Calculations on AgMg2InSe4 (space group No. 8) with the study of doping limits (r²SCAN, against HSE06's band edges) yield an n-type doping limit below the CBM of -0.14 eV, a Fermi-level limit for hole doping, measured upward from the top of the valence band of 0.33 eV and a larger of the n-type and p-type doping limits of 0.33 eV. Calculations on ordered Mg0.5Hg0.25Zn0.25S (space group No. 121) with r2SCAN meta-GGA yield an electron density-of-states effective mass of 0.23 m_e, a valence-band DOS effective mass of 2.26 m_e, a minimum CB to CB+1 separation ΔE_min around the CBM of 1.81 eV, a minimum directional electron effective mass of 0.22 m_e, a maximum directional electron effective mass of 0.28 m_e and a magnitude of the exchange splitting of the conduction band edge of 0.00 eV. Calculations on the (001) cadmium selenite surface (space group No. 62) with r²SCAN+rVV10 yield an E_surf of 0.54 J/m^2. Calculations on La2SiAs (space group No. 63) with r²SCAN+rVV10 yield a cell volume per atom of 28.1 A^3/atom. With r²SCAN+D4, we obtain for 2H-tungsten disulphide (space group No. 194) a crystallographic density D_x of 7.53 g/cm³ and a formation energy with respect to competing phases of -921 meV atom⁻¹. In the lab, WS2 (P63/mmc) shows a density of 7.5 g/cm³ (C7). Calculations on MgIn2Te4 (space group I-4) with HSE06 hybrid DFT yield a cell volume per atom of 36.1 A^3/atom. Calculations on ordered Hg0.5Cd0.5Se0.5S0.5 (space group No. 160) with r²SCAN+rVV10 yield a shear modulus of 14 GPa and a Young's modulus (Y) of 39 GPa. With r2SCAN meta-GGA, we obtain for Ni3RhGe4 (space group Pm) a magnetic moment per atom of 0.00 Bohr magnetons per atom. With r2SCAN meta-GGA, we obtain for Ag2CdSiTe2Se2 (space group No. 5) a ΔH_f of -0.32 eV atom⁻¹. Calculations on Hf on As's site in Ag3AsS4 (space group Pmn21) with a hydrogen-like model (on r²SCAN's band mass) (remark: a hydrogen-like estimate) yield a defect acceptor level above the valence band edge of 0.12 eV and a deepest defect energy level (above the VBM or below the CBM, whichever is closer) of 0.12 eV. With r²SCAN+rVV10, we obtain for Ti36H (space group No. 164) (no spin) a ΔH_f of 0.00 eV atom⁻¹. Calculations on interstitial Na (Na_i) in calcium silicofluoride (space group No. 225) with r2SCAN meta-GGA (remark: may include the filling of a band) yield a binding energy (BE) of one additional Na atom of -1.64 eV and an insertion voltage for a single Na atom of -1.64 V. With r2SCAN meta-GGA, we obtain for Hf4BN2 (space group No. 12) a ΔH_f of -1.35 eV atom⁻¹. Calculations on interstitial Ag (Ag_i) in ordered Mg0.5Hg0.5Te (space group No. 160) with the study of a defect (r²SCAN+rVV10, against HSE06's band edges) yield an E_form (mid-gap Fermi level, growth conditions favoring the defect) of 0.37 eV and an interstitial formation energy at mid-gap (elemental reference) of 0.37 eV. Calculations on the (01-12) Cu5S4 surface (space group No. 156) with r2SCAN meta-GGA yield an E_surf of 0.35 J/m^2. Calculations on Hg8Cd7PtTe8Se8 (space group No. 1) with r²SCAN+rVV10 yield a bulk modulus B_0 of 38 GPa. With r2SCAN meta-GGA, we obtain for Hf8C3N4 (space group No. 12) a crystallographic density D_x of 13.22 g/cm³, a formation energy with respect to competing phases of 23 meV atom⁻¹, a cohesive energy E_c of 7.75 eV atom⁻¹ and a DOS at the Fermi level of 0.18 per eV per atom. With HSE06 hybrid DFT, we obtain for Y35BiMo6O72 (space group P1) a theoretical band-gap energy (incl. SOC) of 2.71 eV. With r²SCAN+rVV10, we obtain for thallium calcium bromide (space group No. 63) a cell volume per atom of 31.7 A^3/atom. With r2SCAN meta-GGA, we obtain for the (102) ordered Mg0.5Hg0.5SiP2 surface (space group No. 82) an E_surf of 0.83 J/m^2. Calculations on an Ag vacancy (V_Ag) in AgCdGaTe3 (space group No. 20) with a hydrogen-like model (on r²SCAN's band mass) (remark: a hydrogen-like estimate) yield a defect acceptor level above the valence band edge of 0.04 eV and a deepest defect energy level (above the VBM or below the CBM, whichever is closer) of 0.04 eV. Calculations on Ca2Rh3Ga9 (space group C2/c) with r2SCAN meta-GGA yield a ΔH_f of -0.65 eV atom⁻¹. Calculations on the (001) surface of HfZnAl (space group Cmmm) with r2SCAN meta-GGA yield an E_surf of 1.82 J/m^2. Calculations on BiFeO (space group P2/c) with r²SCAN+rVV10 yield a crystallographic density D_x of 8.45 g/cm³, a formation energy with respect to competing phases of 233 meV atom⁻¹, a cohesive energy E_c of 4.19 eV atom⁻¹ and a DOS at the Fermi level of 0.60 per eV per atom.